Simulation summary

Q: What does LAK give for an O vacancy in a stack of amorphous Al2O3 between Mo(110) electrodes with 6.2 more O per nm² (8.2 Å from the electrode's outer plane at interface 1, in the amorphous Al2O3, at a site bonded to 3 Al, 8.9×10¹³ per cm²) (remark: one site in one model; only metastable here; not checked against measurements)?
A: The formation energy at the electrode's Fermi level (against O2 molecules) is 6.82 eV, the scavenging energy to move this site's O into the electrode (negative if favourable) (between the electrode's inner atoms) is 5.80 eV and the energy to move this site's O to the nearer interface (negative if favourable) is 2.17 eV.

Q: What does PBE0-D3(BJ)//ωB97X-D3(BJ) give for the gas-phase ion-pair formation e⁻ + EtCpH → EtCp⁺ + H⁻ + e⁻ (parent molecule: 1-ethylcyclopentadiene) (remark: not checked against measurements; a ground state's spin is unsure)?
A: The thermochemical threshold energy at 0 K is 10.50 eV.

Task: estimate the r²SCAN + Boltzmann transport with a constant mean free path result for shandite-type Ni3Sn2S2 (space group R-3m) (r2SCAN structure) (remark: this method missed its lab check; the bands' parts of the mean Hall coefficient nearly cancel, so unequal scattering could change even its sign).
Answer: apparent carrier density from the size of the mean Hall coefficient at 295 K 2.58 ×10²² cm⁻³ and Hall mobility at 295 K per nm of mean free path 1.24 cm²/(V s)

Task: estimate the ωB97M-V//r²SCAN+rVV10 result for Mo(CO)₆ adsorbed on hydroxylated α-quartz SiO₂(0001) with 9.7 geminal OH groups per nm² (molecular adsorption, coverage 0.70 nm⁻²) (remark: the same calculation in r2SCAN+rVV10 missed its lab check).
Answer: adsorption energy (negative if bound) -0.60 eV

Task: estimate the r²SCAN+rVV10 result for tricarbonyl(trimethylenemethane)ruthenium adsorbed on OH-terminated amorphous Ta<sub>2</sub>O<sub>5</sub> (4.7 OH nm⁻²) (1.27 nm² supercell) (remark: one patch of a glass that a learned potential made; the slab has a lower form).
Answer: shortest distance from the molecule's O to the surface's H 2.14 Å and net Bader charge of the adsorbed molecule 0.00 e

Q: What does r²SCAN give for chlorine incorporated in place of oxygen in an amorphous InGaZnO<sub>4</sub> network quenched at 3 kelvin per picosecond (charge -1, as a chloride ion, with two electrons trapped near it, with Cl bonded to Zn at 2.32 Å, Zn at 2.53 Å, Ga at 2.59 Å, In at 2.88 Å) (remark: a learned potential made the glass; in a larger cell the conduction band may take its electrons)?
A: The highest harmonic wavenumber of the defect's atoms, with the host held is 283 cm-1 and the Bader charge of that Cl is -0.67 e.

Task: estimate the HSE result for gallium substituting for indium (GaIn) in bixbyite In<sub>2</sub>O<sub>3</sub> (at the In site with 6 O neighbors (average distance 2.18 Å), spin moment 1 μB in the +1 charge state and 0 μB in the 0 charge state) (remark: from an extrapolated curve; such values missed their lab check).
Answer: relaxation energy (charge +1, from the geometry of charge 0) 0.84 eV and Huang Rhys factor (charge +1, from the geometry of charge 0) 28

Task: estimate the harmonic transition-state theory on rev-vdW-DF2 result for the reaction Ir(CH3C(O)CHC(CH2)O)(acac)* → Ir(acac)* + CH3C(O)CHC(CH2)O* on Al/Ir-terminated IrAl(110) (acac: acetylacetonate) (remark: this method missed its lab check on barriers; the barrier may be far too high, as the path may not begin at the reactant's lowest pose; DFT didn't follow the whole path).
Answer: log10 of the forward rate constant in s⁻¹ (200 °C) -4.0, log10 of the forward rate constant in s⁻¹ (300 °C) -1.0, log10 of the forward rate constant in s⁻¹ (400 °C) 1.1 and log10 of the backward rate constant in s⁻¹ (300 °C, per site at unit coverages) -2.4

Task: estimate the r²SCAN+rVV10 on rescaled rev-vdW-DF2 geometries result for the Si-terminated NbSi<sub>2</sub>(10-12) slab with Ni substituted at one Si site 0.4 Å below the surface (optimized geometry has Ni off its nominal site) (remark: the same calculation in rev-vdW-DF2 missed its lab check on pure metals).
Answer: substitution energy (Ni taken from ferromagnetic solid Ni, Si returned to solid Si) 1.07 eV and segregation energy (from the like site 4.1 Å deep, negative if this site is favored) -0.38 eV

Task: estimate the rev-vdW-DF2 result for the Si-terminated IrSi(011) slab with Cl substituted at one Si site 4.5 Å below the surface (indices refer to a cell with b < a < c) (remark: a whole plane shifted sideways, so it may depend on the slab's size).
Answer: height of Cl above the clean surface's top atoms -4.38 Å, displacement of Cl from the lattice site 0.31 Å, distance from Cl to the nearest Ir 2.48 Å, distance from Cl to the nearest Si 2.95 Å, Bader charge of Cl -0.36 e and largest displacement of a host atom 0.53 Å

Q: What does r²SCAN+rVV10 give for t-phase Hf<sub>0.5</sub>Zr<sub>0.5</sub>O<sub>2</sub> (P42/nmc) with 3.12% Be (cation-site basis) and 1.56% compensating O vacancies (O-site basis) (polar-phase (111) in-plane lattice, ε<sub>∥</sub> = +2%, this phase in its lowest-energy epitaxial orientation, single quasirandom Zr<sub>16</sub>Hf<sub>15</sub>BeO<sub>63</sub> supercell) (remark: the tetragonal cell is distorted, and is tetragonal only on average)?
A: The effective coordination number of Be is 3.9, the mean bond length of Be is 1.656 Å, the effective coordination number of Hf is 6.5, the mean bond length of Hf is 2.128 Å, the effective coordination number of Zr is 6.6 and the mean bond length of Zr is 2.152 Å.

Task: estimate the scalar-relativistic MP2 result for the Rb–Au pair (neutral atoms, isolated) (lowest-energy electronic solution found, classical scattering integral over the repulsive part of the pair potential, energy as E<sub>CM</sub>) (remark: not checked against measurements).
Answer: momentum-transfer cross section (at 100 eV) 5.16 Å², momentum-transfer cross section (at 300 eV) 3.36 Å², momentum-transfer cross section (at 1000 eV) 1.94 Å² and momentum-transfer cross section (at 3000 eV) 1.06 Å²

Task: estimate the ωB97M-V//ωB97X-D3(BJ) result for the gas-phase O-loss channel [MoO<sub>2</sub>(NH<sub>2</sub>)<sub>2</sub>]⁺ → [MoO(NH<sub>2</sub>)<sub>2</sub>]⁺ + O (remark: not checked against measurements).
Answer: dissociation energy at 0 K 4.00 eV

Task: estimate the scalar-relativistic r²SCAN result for the C–Br pair (neutral atoms, isolated) (best candidate found for the electronic ground state).
Answer: highest occupied orbital energy (0.4 Å apart) -3.30 eV, highest occupied orbital energy (0.45 Å apart) -3.15 eV, highest occupied orbital energy (0.5 Å apart) -2.99 eV, highest occupied orbital energy (0.6 Å apart) -3.10 eV, highest occupied orbital energy (0.7 Å apart) -3.48 eV and highest occupied orbital energy (0.8 Å apart) -3.39 eV

Q: What does r²SCAN ΔSCF on r²SCAN+rVV10 geometries give for an N atom (bonded to 2 C and Zr; one of 2 alike) of intact adsorbed ZrCp(NMe2)3 on amorphous HfO<sub>2</sub> with a surface OH density of 6.7 nm⁻² (θ = 0.84 nm⁻²) (remark: not checked against measurements; one small patch, and a learned potential made the glass; a bond of the surface opens)?
A: The core-level N 1s binding-energy shift (relative to N bonded to 2 C and Zr in gaseous ZrCp(NMe2)3) is -0.63 eV, the initial-state part of the N 1s shift (relative to N bonded to 2 C and Zr in gaseous ZrCp(NMe2)3) is 0.19 eV and the final-state (screening) part of the N 1s shift (relative to N bonded to 2 C and Zr in gaseous ZrCp(NMe2)3) is -0.82 eV.

Task: estimate the ωB97M-V//ωB97X-D3(BJ) result for the gas-phase dissociation SiH3(NHtBu)⁺ → SiH2(NHtBu) + H⁺ (remark: not checked against measurements).
Answer: dissociation energy at 0 K 8.97 eV